α-cristobalite SiO2(101) with 4.9 single silanols per nm², band of the bend of OH bonded to Si (mixed with the Si-O stretch of OH bonded to Si; the lower in wavenumber of 2 such; one mode per cell) at the reacting site before the step Hf-O-H* + AlMe3 → Hf-O-AlMe2* + CH4 (earlier: HfCl4 binds at O-H and loses Cl as HCl, then H2O replaces the grafted group's Cl with OH, releasing HCl (three times)), 1.6 nm² cell by rev-vdW-DF2 (remark: not checked against measurements) -> I_IR per cell (E ⊥ surface) 3.5 km/mol